rev-vdW-DF2 predicts that Ru self-diffusion along the coincidence interface of Ru(0001) with two sheets of graphene (13:16 coincidence cell, 13.9° rotation, graphene strained -1% and -1%) (remark: the same calculation in r2SCAN missed its lab check; an idealized interface) has a formation energy of the Ru self-interstitial of 3.67 eV.